Computed values

ordered Ga0.5Al0.5P (space group P-4m2), under 3 GPa | PBEsol | volume 19.6 Å³ per atom
hexagonal cadmium sulfide, +2% axial strain along [0001] at fixed cross-section | HSE06 | calculated minimum direct band gap 2.131 eV; vs measured: unstrained CdS (wurtzite, P63mc): band gap = 2.42 eV (at Γ)
CaZnAsCl (space group R-3m) | r2SCAN | calculated band-gap energy 1.35 eV
BaPbSO6 (space group P312) | HSE06 | wavenumber of the lowest-lying optical phonon at the Brillouin zone centre (negative if imaginary) 87.31 1/cm
wurtzite MgS (space group P63mc) | PET-MAD-S 1.6 (machine-learned potential) | highest Gamma-point phonon wavenumber of the calculated cell 347.5 1/cm
CaMn2As2 (space group P-3m1) | r2SCAN (remark: not the ground state) | wavenumber of the lowest-lying optical phonon at the Brillouin zone centre (negative if imaginary) 92.96 1/cm
Au3In2Sn (space group R32) | optB86b-vdW | DOS within ~0.2 eV of EF 0.393 states/eV per atom
Ba2LaAsO6 (space group C2/m) | r2SCAN (remark: doubtful) | direction-averaged hole mass mh (harmonic mean) 1.746 m₀
Ca2Ga3Zn (space group Cm) | r2SCAN+D3(BJ) | DOS within ~0.2 eV of EF 0.297 states/eV per atom
ScCuSe2 (space group R-3m) | HSE06 | enthalpy of formation -1.27 eV per atom
PtPd2 (space group Cmcm) | PBEsol | DOS within ~0.2 eV of EF 1.908 states/eV per atom
B2 PdAl (space group Pm-3m) | SG4 | calculated band-gap energy 0.00 eV